First-principles data

DFT-r2SCAN predicts that the (0001) surface of BiHg3Se4I (P63mc) (another cut) (remark: may be polar) has a surface energy γ of 0.17 J m-2.
DFT-r2SCAN gives the (110) face of sodium antimony hexafluoride (NaSbF6) (Ia-3) a surface energy γ of 0.16 J m-2.
r²SCAN+rVV10 gives Re3HSe4(110) surface (C2/m) a surface energy γ of 0.37 J m-2.
r²SCAN+rVV10 predicts that the (0001) surface of TaMnFe3Ge (P63mc) has a surface energy γ of 2.65 J m-2.
DFT-r2SCAN predicts that AlMn2NbC2(10-12) surface (P63/mmc) has a surface energy γ of 1.69 J m-2.
DFT-r2SCAN predicts that FeAsTe(010) surface (P21212) (no spin) has a surface energy γ of 0.94 J m-2.
DFT-r2SCAN gives Re3WC2(20-23) surface (P-6m2) a surface energy γ of 3.84 J m-2.
DFT-r2SCAN predicts that LiK3Ge4(010) surface (Pnma) has a surface energy γ of 0.21 J m-2.
DFT-r2SCAN predicts that Fe5Nb4Sb4(100) surface (P-43m) has a surface energy γ of 1.85 J m-2.
DFT-r2SCAN predicts that Mo3InF12(001) surface (P21/c) has a surface energy γ of 1.08 J m-2.
r²SCAN+rVV10 gives VSBr(10-2) surface (P21/m) a surface energy γ of 0.28 J m-2.
DFT-r2SCAN predicts that NbTi2Na2Te5(001) surface (Pmm2) has a surface energy γ of 0.47 J m-2.
DFT-r2SCAN predicts that the (001) surface of GdCo (I41/amd) has a surface energy γ of 0.70 J m-2.
DFT-r2SCAN predicts that SnTb3B(110) surface (Pm-3m) (remark: perhaps lowered by a distortion) has a surface energy γ of 1.20 J m-2.
DFT-r2SCAN predicts that Al2CoMn5Ta4(013) surface (Amm2) has a surface energy γ of 2.54 J m-2.
r²SCAN+rVV10 predicts that the (1-11) surface of Cs8CrO5(N3)3F (P1) (no spin) (remark: perhaps lowered by a distortion) has a surface energy γ of 0.32 J m-2.
DFT-r2SCAN predicts that AlPtSc2(111) surface (Fm-3m) has a surface energy γ of 1.27 J m-2.
DFT-r2SCAN gives Re3Zr3Si2B(10-11) surface (P-62m) a surface energy γ of 2.63 J m-2.
DFT-r2SCAN predicts that the (110) face of copper(I) orthovanadate (Cu3VO4) (I-42m) (remark: perhaps lowered by a distortion) has a surface energy γ of 0.46 J m-2.
DFT-r2SCAN gives Co6Si2B(21-30) surface (P-62m) a surface energy γ of 2.43 J m-2.
DFT-r2SCAN predicts that BeCo2Ge(10-11) surface (P-6m2) has a surface energy γ of 0.96 J m-2.
r²SCAN+rVV10 predicts that MgSb2S4(011) surface (Cmc21) has a surface energy γ of 0.39 J m-2.
DFT-r2SCAN predicts that In2Fe4O9(01-13) surface (P-3c1) has a surface energy γ of 1.27 J m-2.
DFT-r2SCAN gives Cu4MgSc(331) surface (F-43m) a surface energy γ of 1.64 J m-2.